First-principles data

Formula & Theory & Shortest Ga-Si distance (centre to ligand) [Å] & Longest Ga-Si distance (centre to ligand) [Å] & Intrinsic atomic orbital charge on the central Ga [e] & Bader charge on the central Ga [e] & Distance between the two central atoms [Å] \\
\hline
gaseous [Ga(SiH3)3]2 & PBE0-D3(BJ) & 2.389 & 2.594 & -0.05 & 0.24 & 2.549 \\